At the SevenNet-l3i5+D3(BJ) (machine-learned potential) level, trigonal HgCd3S2Se2 in P3m1, no. 156 ((0001) in-plane biaxial strain of +1%) shows a mean atomic volume of 27 Å³ per atom.